Q: What does RPBE//r²SCAN+rVV10 give for the etch step (*O)SiF3 + F(g) → *O• + SiF4(g) (F• breaking the last Si-O back bond, from the Si side; once the site has reacted with 2 HF) on (101) surface of α-cristobalite SiO2 with 4.9 F/nm² (cell area 1.63 nm²) (remark: not checked against measurements)?
A: The adsorption energy before reaction (negative if bound) is 0.04 eV, the reaction energy (from the separated reactants to the separated products) is -1.38 eV, the reaction energy (from the separated reactants to the adsorbed products, before desorption) is -1.26 eV and the desorption energy of the gaseous product is -0.12 eV.